Simulation summary

r²SCAN+DMFT at 600 K, paramagnetic, with an assumed rate for phonons gives Ru2VO6 (space group P42/mnm) (double counting: following, bands: r2scan, kelvin: 600) (remark: with mostly assumed scattering) a resistivity at 600 K by DMFT of 161 μΩ cm and a Seebeck coefficient at 600 K by DMFT of 18 μV/K.
r²SCAN+DMFT at 600 K, paramagnetic, with an assumed rate for phonons predicts that CoN (space group F-43m) (remark: with mostly assumed scattering) has a resistivity at 600 K by DMFT of 15 μΩ cm and a Seebeck coefficient at 600 K by DMFT of -17 μV/K.
r²SCAN+DMFT at 600 K with a fixed double counting, paramagnetic, with an assumed rate for phonons predicts that GeMn₃ (space group Cmcm) (double counting: fixed, bands: r2scan, kelvin: 600) has a resistivity at 600 K by DMFT of 190 μΩ cm and a paramagnet's Seebeck coefficient at 600 K by DMFT of -1 μV/K.
r²SCAN+DMFT at 600 K with a fixed double counting, paramagnetic, with an assumed rate for phonons gives As₃Ba₂GaGeMn₃ (space group P1) (double counting: fixed, bands: r2scan, kelvin: 600) a resistivity at 600 K by DMFT of 984 μΩ cm and a paramagnet's Seebeck coefficient at 600 K by DMFT of 9 μV/K.
r²SCAN+DMFT at 600 K with a fixed double counting, paramagnetic, with an assumed rate for phonons predicts that B₁₆CaCrDy₃Mn₃ (space group Pm) (double counting: fixed, bands: r2scan, kelvin: 600) has a resistivity at 600 K by DMFT of 323 μΩ cm.
r²SCAN+DMFT at 600 K with a fixed double counting, paramagnetic, with an assumed rate for phonons predicts that full-Heusler Co₂SnZr (double counting: fixed, bands: r2scan, kelvin: 600) has a resistivity at 600 K by DMFT of 179 μΩ cm.
r²SCAN+DMFT at 600 K with a fixed double counting, paramagnetic, with an assumed rate for phonons predicts that CdCo₅In₁₀ (space group P2/m) (remark: with mostly assumed scattering) has a resistivity at 600 K by DMFT of 245 μΩ cm and a paramagnet's Seebeck coefficient at 600 K by DMFT of -33 μV/K.
r²SCAN+DMFT at 600 K with a fixed double counting, paramagnetic, with an assumed rate for phonons predicts that Fe₄Ge₄Ho₃ (space group Immm) has a resistivity at 600 K by DMFT of 204 μΩ cm.
r²SCAN+DMFT at 600 K with a fixed double counting, paramagnetic, with an assumed rate for phonons predicts that CoCu (space group P-3m1) (double counting: fixed, bands: r2scan, kelvin: 600) (remark: with mostly assumed scattering) has a resistivity at 600 K by DMFT of 33 μΩ cm and a Seebeck coefficient at 600 K by DMFT of 0.0 μV/K.
r²SCAN+DMFT at 600 K with a fixed double counting, paramagnetic, with an assumed rate for phonons predicts that FeSc (space group Pm-3m) (double counting: fixed, bands: r2scan, kelvin: 600) (remark: with mostly assumed scattering) has a resistivity at 600 K by DMFT of 34 μΩ cm.
r²SCAN+DMFT at 600 K with a fixed double counting, paramagnetic, with an assumed rate for phonons predicts that LiFe3AlSi3N8 (space group P-4) (double counting: fixed, bands: r2scan, kelvin: 600) has a resistivity at 600 K by DMFT of 2504 μΩ cm and a paramagnet's Seebeck coefficient at 600 K by DMFT of 11 μV/K.
r²SCAN+DMFT at 600 K with a fixed double counting, paramagnetic, with an assumed rate for phonons gives Mn₃Pt (space group P6₃/mmc) a resistivity at 600 K by DMFT of 137 μΩ cm.
r²SCAN+DMFT at 600 K with a fixed double counting, paramagnetic, with an assumed rate for phonons predicts that Al₂Mn₃Si₄ (space group I4/mmm) (double counting: fixed, bands: r2scan, kelvin: 600) has a resistivity at 600 K by DMFT of 442 μΩ cm.
r²SCAN+DMFT at 600 K, paramagnetic, with an assumed rate for phonons predicts that Ga₂GeLa₃O₂₇Sr₆V₆ (space group P-31m) (double counting: following, bands: r2scan, kelvin: 600) has a resistivity at 600 K by DMFT of 418 μΩ cm.
r²SCAN+DMFT at 600 K with a fixed double counting, paramagnetic, with an assumed rate for phonons gives B₂FeNi (space group I4₁md) (double counting: fixed, bands: r2scan, kelvin: 600) a resistivity at 600 K by DMFT of 154 μΩ cm.
r²SCAN+DMFT at 600 K with a fixed double counting, paramagnetic, with an assumed rate for phonons predicts that HoMn₉Sc₂ (space group R-3m) (double counting: fixed, bands: r2scan, kelvin: 600) has a resistivity at 600 K by DMFT of 144 μΩ cm and a Seebeck coefficient at 600 K by DMFT of 0.0 μV/K.
r²SCAN+DMFT at 600 K with a fixed double counting, paramagnetic, with an assumed rate for phonons predicts that Fe₂H₁₂Mn₅ (space group R3) (double counting: fixed, bands: r2scan, kelvin: 600) has a resistivity at 600 K by DMFT of 648 μΩ cm and a paramagnet's Seebeck coefficient at 600 K by DMFT of -78 μV/K.
r²SCAN+DMFT at 600 K with a fixed double counting, paramagnetic, with an assumed rate for phonons gives inverse Heusler Fe₂NiSi (double counting: fixed, bands: r2scan, kelvin: 600) a resistivity at 600 K by DMFT of 179 μΩ cm and a Seebeck coefficient at 600 K by DMFT of -25 μV/K.
r²SCAN+DMFT at 600 K with a fixed double counting, paramagnetic, with an assumed rate for phonons predicts that Fe₂Mn₂P₁₂Th (space group C2/m) (double counting: fixed, bands: r2scan, kelvin: 600) has a resistivity at 600 K by DMFT of 340 μΩ cm.
r²SCAN+DMFT at 600 K with a fixed double counting, paramagnetic, with an assumed rate for phonons gives Fe₄Mn₃Si₃V₂ (space group P-3m1) (double counting: fixed, bands: r2scan, kelvin: 600) a resistivity at 600 K by DMFT of 578 μΩ cm and a paramagnet's Seebeck coefficient at 600 K by DMFT of -32 μV/K.
r²SCAN+DMFT at 600 K, paramagnetic, with an assumed rate for phonons predicts that Ni₁₄O₁₅ (space group I4/m) (double counting: following, bands: r2scan, kelvin: 600) has a resistivity at 600 K by DMFT of 511 μΩ cm and a Seebeck coefficient at 600 K by DMFT of 69 μV/K.
r²SCAN+DMFT at 600 K with a fixed double counting, paramagnetic, with an assumed rate for phonons predicts that C₁₈Fe₁₂Y₁₁ (space group I-43m) (double counting: fixed, bands: r2scan, kelvin: 600) has a resistivity at 600 K by DMFT of 248 μΩ cm.
r²SCAN+DMFT at 600 K with a fixed double counting, paramagnetic, with an assumed rate for phonons gives FeGe2 (space group I4/mcm) (double counting: fixed, bands: r2scan, kelvin: 600) a resistivity at 600 K by DMFT of 72 μΩ cm.
r²SCAN+DMFT at 600 K, paramagnetic, with an assumed rate for phonons gives NaCu3O4 (space group Pm-3n) (double counting: following, bands: r2scan, kelvin: 600) a resistivity at 600 K by DMFT of 131 μΩ cm.